Crystal, Case, Functional, Remark, Shortest bond length Ga-O [Å], Longest bond length Ga-O [Å], Bond length Ga-W (to the adsorbate) [Å]
clean amorphous InGaZnO4 surface, "surface Ga atom (bonded to 3 O, and to W of the adsorbate; 1.8 Å below the adsorbate-free surface's top heavy atom) beside intact adsorbed W(CO)6, adsorption density 0.86 nm⁻²", r2SCAN+rVV10, "one small patch, and a learned potential made the glass; a bond of the surface opens", 1.83, 1.92, 2.72